At the HSE06 level, interstitial H at the (101) twin boundary in monoclinic HfO2 (charge -1, one solute atom per 0.82 nm²) (remark: not checked against measurements; no finite-size charge correction) shows an E_seg at the most stable site, relative to a bulk HfO2 interstitial site (negative = bound) of -0.43 eV.